Calculated properties

With DFT (r2SCAN), we obtain for a molybdenum atom occupying a titanium lattice site (site 1 of 2) in HfTi<sub>2</sub>VN<sub>4</sub> in P4mm (1 of 8 replaced) a lattice constant a of 3.043 Å, a lattice constant c of 8.629 Å, a mean distance from the doped site to its 6 nearest neighbours of 2.180 Å and a change in volume per atom of 0.425 %.

With DFT (PBEsol), we obtain for FeCo<sub>6</sub>Pd in P3m1 a lattice constant a of 2.515 Å, a lattice constant c of 16.26 Å, a density of 9.616 g/cm³, a mean distance to the nearest neighbour of 2.438 Å and a shortest distance between two atoms of 2.407 Å.

Calculations on a (10-10)-oriented Hf<sub>6</sub>AuAs<sub>2</sub> surface in P-62m (19.3 Å slab) with DFT (r2SCAN) yield a density of states within about 0.2 eV of the Fermi level of 0.726 states/eV per atom.

With r²SCAN+rVV10, we obtain for okayamalite (Ca<sub>2</sub>B<sub>2</sub>SiO<sub>7</sub>) a computed widest gap near the Fermi level of 6.603 eV and a computed gap between filled and empty levels of 6.603 eV.

With DFT (r2SCAN), we obtain for a neutral arsenic interstitial in Co<sub>3</sub>AsO<sub>8</sub> in R-3m (48-atom simulation cell) a largest shift of a host atom of 3.262 Å.

Calculations on an yttrium atom occupying a calcium lattice site in Ca<sub>2</sub>LaAgF<sub>8</sub> in I4/mmm (1 of 4 replaced) with MACE-MPA-0 (machine-learned potential) yield a substitution energy of 0.23 eV.

Calculations on Sn<sub>3</sub>Sb<sub>2</sub>Se<sub>6</sub> in P-31m with PET-MAD-S 1.6 (machine-learned potential) yield an elastic constant C44 of 24.82 GPa, a Poisson's ratio (Hill average) of 0.287, a longitudinal speed of sound in a polycrystal of 3.466 km/s, a transverse speed of sound in a polycrystal of 1.893 km/s and an elastic Debye temperature of 205.0 K.

Calculations on a (11-20)-oriented BiSF surface in P6<sub>3</sub>mc (8.1 Å slab) with N12 yield an ionization potential of 5.50 eV.

Calculations on neutral indium on the aluminum site (site 2 of 2) in In<sub>5</sub>Al<sub>3</sub>N<sub>8</sub> in Pm (32-atom supercell, referenced to the pure elements) with PET-OMat-S (machine-learned potential) yield a formation energy of 3.24 eV.

With HSE12, we obtain for a (010)-oriented Ti<sub>3</sub>S surface in Cmcm (9.2 Å slab) a density of states within about 0.2 eV of the Fermi level of 0.519 states/eV per atom.

With DFT (PBEsol), we obtain for a tantalum atom occupying a lutetium lattice site in Lu<sub>2</sub>Si<sub>2</sub>O<sub>7</sub> in C2/m (1 of 6 replaced) a substitution energy of 5.78 eV.

With DFT (r2SCAN), we obtain for Mg<sub>6</sub>ZnAl in C2/m a lattice constant a of 6.118 Å, a lattice constant b of 6.119 Å and a lattice constant c of 9.174 Å.

With mBEEF, we obtain for a neutral cadmium monovacancy (site 2 of 2) in Cd<sub>2</sub>HgS<sub>3</sub> in P6<sub>3</sub>mc (36-atom simulation cell) (remark: doubtful: the moment doesn't fit the electron count, so bands are partly filled on this k-mesh) a computed widest gap near the Fermi level of 0.897 eV and a computed gap between filled and empty levels of 0.000 eV.

Calculations on a (110)-oriented ZrGe surface in Pnma (5.1 Å slab) with PET-OMat-S (machine-learned potential) yield a surface energy of 1.34 J/m².

Calculations on neutral sulfur on the selenium site (next to 2 Nb and 1 Pd) in PdNb<sub>2</sub>S<sub>2</sub>Se<sub>4</sub> in C2/m (27-atom simulation cell) with DFT (PBEsol) yield a density of states within about 0.4 eV of the Fermi level of 0.220 states/eV per atom.

With DFT (r2SCAN), we obtain for a neutral oxygen monovacancy in Sr<sub>2</sub>OsO<sub>6</sub> in P-3 (27-atom supercell, referenced to the pure elements) a formation energy of 1.08 eV.

Calculations on MgYSn<sub>2</sub> in I-42m with DFT (r2SCAN) yield a density of states within about 0.4 eV of the Fermi level of 0.248 states/eV per atom.

Calculations on a 2D form of YClBr<sub>2</sub> in C2/m (2-layer) with HSE06+D3(BJ) yield a computed smallest direct gap of 5.319 eV.

Calculations on a molybdenum atom occupying a calcium lattice site in Ca<sub>4</sub>Al<sub>6</sub>O<sub>13</sub> in I-43m (1 of 8 replaced) with DFT-LDA yield a net spin moment of the cell of 2 μB and a largest spin moment on one atom of 1.673 μB.

Calculations on a cadmium atom occupying an indium lattice site in InVSe<sub>2</sub> in P-6m2 (1 of 9 replaced) with DFT (PBEsol) yield a substitution energy of 0.14 eV.

Calculations on Cs2CrF6 in Fm-3m with DFT (r2SCAN) (remark: doubtful: the cells may differ in a second way, such as a distortion that only some of them made, so their differences needn't come from the stated change) yield a mean distance to the nearest neighbour of 2.132 Å and a shortest distance between two atoms of 1.830 Å.

Calculations on NbV<sub>2</sub>W<sub>3</sub>Mo<sub>6</sub> in Cmmm with DFT (PBEsol) yield a volume of 15.2 Å³ per atom.

With DFT (r2SCAN), we obtain for CsSnF<sub>2</sub>Br in Cm a hole mass (harmonic mean over directions) of 0.840 m_e.

Calculations on MgCd<sub>4</sub>S<sub>5</sub> in R3m with MACE-MPA-0 (machine-learned potential) yield a volume of 25.7 Å³ per atom.